DFT results

In$_5$Cu intermetallic (space group P$\bar{3}$m1) was studied in LDA (VWN), where its density of states within about 0.2 eV of the Fermi level equals 0.438 states/eV per atom. WNi$_2$ intermetallic (space group Immm) was studied in r2SCAN-L, where its density of states within about 0.2 eV of the Fermi level equals 0.608 states/eV per atom and its mean Fermi velocity equals 4.101 10⁵ m/s. Within DFT-LDA, the titanium palladium indium carbide Ti$_4$PdInC$_2$ (space group P$\bar{6}$m2) (using the Ti$_4$CuInC$_2$ cell parameters) is found to have a density of states within about 0.2 eV of the Fermi level of 0.687 states/eV per atom. the hafnium indium nitride HfIn$_3$N$_4$ (space group Pm$\bar{3}$m) ((110)-plane biaxial strain: +0.8%) was studied in rVV10, where its density of states within about 0.2 eV of the Fermi level equals 0.279 states/eV per atom, its energy relative to the unstrained cell equals 1.218 meV/atom and its mean in-plane stress, positive in tension equals 1.996 GPa. Mg$_2$Y intermetallic (space group P6/mmm) was studied in DFT (PBEsol), where its density of states within about 0.2 eV of the Fermi level equals 0.785 states/eV per atom, its mean Fermi velocity equals 4.290 10⁵ m/s, its shear modulus (Hill average) equals 24.31 GPa, its Young's modulus (Hill average) equals 60.80 GPa, its elastic constant C11 equals 93.30 GPa and its elastic constant C12 equals 20.51 GPa. Within DFT-LDA, PtAgCu intermetallic (space group I4mm) (using the AuAgCu cell parameters) is found to have a density of states within about 0.2 eV of the Fermi level of 0.410 states/eV per atom and a mean Fermi velocity of 7.528 10⁵ m/s. Within rSCAN, moncheite (PtTe$_2$) ((0001)-plane biaxial strain: -0.8%) is found to have a density of states within about 0.2 eV of the Fermi level of 0.378 states/eV per atom, a mean Fermi velocity of 5.107 10⁵ m/s, an energy relative to the unstrained cell of 1.475 meV/atom and a mean in-plane stress, positive in tension of -1.205 GPa. the iridium boride Ir$_2$B (space group P6$_3$/mmc) was studied in r2SCAN meta-GGA, where its density of states within about 0.2 eV of the Fermi level equals 0.610 states/eV per atom, its Drude plasma energy (mean over directions) equals 7.624 eV, its Drude plasma energy (in the basal plane) equals 8.251 eV, its Drude plasma energy (along c) equals 6.182 eV, its resistivity times mean free path, ρλ (mean over directions) equals 6.026 10⁻¹⁶ Ω m² and its resistivity times mean free path, ρλ (in the basal plane) equals 5.287 10⁻¹⁶ Ω m². Within r2SCAN+D3(BJ), 1T-VS2 (space group P-3m1) (+2.25% shear strain between [11-20] and [0001]) is found to have a density of states within about 0.2 eV of the Fermi level of 0.328 states/eV per atom, a mean Fermi velocity of 1.521 10⁵ m/s, a spin polarisation near the Fermi level of 68.01 %, a largest spin moment on one atom of 1.089 μB, an energy relative to the unstrained cell of 0.535 meV/atom and a shear stress of 0.440 GPa. Within DFT (PBEsol), Mo$_3$CuAl$_4$ intermetallic (space group P4/mmm) is found to have a density of states within about 0.2 eV of the Fermi level of 0.622 states/eV per atom. Ta$_2$WTi intermetallic (space group Fm$\bar{3}$m) (using the Ta$_2$WCu cell parameters) was studied in LDA (VWN), where its density of states within about 0.2 eV of the Fermi level equals 1.371 states/eV per atom and its mean Fermi velocity equals 4.922 10⁵ m/s. Within DFT (PBEsol), MgZrAg intermetallic (space group P6$_3$/mmc) is found to have a density of states within about 0.2 eV of the Fermi level of 0.558 states/eV per atom, a shear modulus (Hill average) of 42.22 GPa, a Young's modulus (Hill average) of 109.0 GPa, an elastic constant C11 of 160.1 GPa, an elastic constant C12 of 58.50 GPa and an elastic constant C13 of 39.32 GPa. Hf2Nb2CN (space group Cmmm) was studied in optB88-vdW, where its density of states within about 0.2 eV of the Fermi level equals 0.491 states/eV per atom. Within r2SCAN+SOC, C1 Ga1 V2 (space group R$\bar{3}$m) is found to have a density of states within about 0.2 eV of the Fermi level of 0.605 states/eV per atom and a mean Fermi velocity of 3.263 10⁵ m/s. Within DFT-LDA, NaGaSn (space group P63/mmc) is found to have a density of states within about 0.2 eV of the Fermi level of 0.100 states/eV per atom. Within vdW-DF-C09, Ta4CN (space group P-3m1) is found to have a density of states within about 0.2 eV of the Fermi level of 0.355 states/eV per atom. Within PBEsol+SOC, ScZrZn$_2$ intermetallic (space group P4/mmm) is found to have a density of states within about 0.2 eV of the Fermi level of 0.923 states/eV per atom and a mean Fermi velocity of 2.283 10⁵ m/s. Within DFT (PBEsol), the scandium titanium nitride ScTi$_2$N$_3$ (space group P$\bar{3}$m1) is found to have a density of states within about 0.2 eV of the Fermi level of 0.321 states/eV per atom, a shear modulus (Hill average) of 190.6 GPa, a Young's modulus (Hill average) of 462.9 GPa, an elastic constant C12 of 133.4 GPa, an elastic constant C13 of 158.5 GPa and an elastic constant C33 of 503.6 GPa. the magnesium selenide MgSe$_2$ (space group R$\bar{3}$m) ((0001)-plane biaxial strain: +3.6%) was studied in DFT-LDA, where its density of states within about 0.2 eV of the Fermi level equals 0.087 states/eV per atom, its energy relative to the unstrained cell equals 16.78 meV/atom and its mean in-plane stress, positive in tension equals 2.877 GPa. the titanium palladium telluride TiPdTe$_4$ (space group P$\bar{3}$m1) was studied in WC (remark: doubtful: the average over energy may be far from the value at the Fermi level itself, and can even change the other way), where its density of states within about 0.2 eV of the Fermi level equals 0.586 states/eV per atom. Within DFT (PBEsol), Y$_2$VCu$_3$ intermetallic (space group R$\bar{3}$m) (using the Y$_2$VIr$_3$ cell parameters) is found to have a density of states within about 0.2 eV of the Fermi level of 1.149 states/eV per atom, a spin polarisation near the Fermi level of 5.30 % and a largest spin moment on one atom of 1.903 μB. Within r2SCAN meta-GGA, LaYBi$_2$ intermetallic (space group R$\bar{3}$m) is found to have a density of states within about 0.2 eV of the Fermi level of 0.105 states/eV per atom. C1 Si6 Sn3 (space group Imm2) ((001)-plane biaxial strain: +3%, cell clamped out of plane) was studied in rev-vdW-DF2, where its density of states within about 0.2 eV of the Fermi level equals 0.153 states/eV per atom, its energy relative to the unstrained cell equals 19.77 meV/atom and its mean in-plane stress, positive in tension equals 4.383 GPa. Within N12-SX, the titanium tantalum antimonide TiTa$_2$Sb (space group Ama2) (remark: doubtful: the average over energy may be far from the value at the Fermi level itself, and can even change the other way) is found to have a density of states within about 0.2 eV of the Fermi level of 0.664 states/eV per atom.